{"compound": "bare TiN(100) versus amorphous SiO2 with 4.1 OH per nm²", "system": "initial uptake of (1-ethyl-1,4-cyclohexadiene)(ethylbenzene)ruthenium after the inhibitor acetylacetone (enol) (100 Pa; a full layer wherever it stays), precursor at 10 Pa", "method": "transition-state theory on r²SCAN+rVV10 (no better than guessing on published processes)", "remark": "this method missed its lab check on sticking probabilities; first steps on ideal surfaces, not a film's selectivity; one patch of a glass that a learned potential made; the limits are for a further step that takes 1 s or no time; the reference surface relaxed to a lower form; the slab has a lower form; this approach missed its lab check on selectivity; uptake on SiO2 is rough; uptake on TiN(100) may be too low", "lower limit of log10(uptake rate on TiN(100) / uptake rate on SiO2) at 150 °C": -59.3, "lower limit of log10(uptake rate on TiN(100) / uptake rate on SiO2) at 250 °C": -48.8, "lower limit of log10(uptake rate on TiN(100) / uptake rate on SiO2) at 350 °C": -41.0, "upper limit of log10 of the uptake rate on TiN(100) over that on SiO2 at 150 °C": -55.0, "upper limit of log10 of the uptake rate on TiN(100) over that on SiO2 at 250 °C": -41.6, "upper limit of log10 of the uptake rate on TiN(100) over that on SiO2 at 350 °C": -33.5}